According to PET-MAD-S 1.6 (machine-learned potential), Hf substituting for Nb (next to 4 Mo and 4 Rh) in Nb4Mo3Rh in Pmmm (1 in 16) has a substitutional energy of -0.45 eV.

At the r2SCAN level, a neutral Ag monovacancy (site 5 of 7) in AuAg14Zn in Amm2, no. 38 (32-site supercell, all Δμ = 0 relative to the elemental phases) shows an E_form of 0.79 eV.

According to MACE-MPA-0 (machine-learned potential), a neutral Se vacancy (site 2 of 3) in Hf2Se3Te in C2/m (24-atom cell, from the pure elements) (remark: doubtful: it includes the strain energy of another functional's geometry) has an E_form of 3.37 eV.

According to evGW0@r2SCAN, Cs2PdCl4 in P4/mmm, no. 123 has a calculated largest eigenvalue gap in the neighborhood of the Fermi level of 5.175 eV and a calculated electronic gap between occupied and empty levels of 5.175 eV.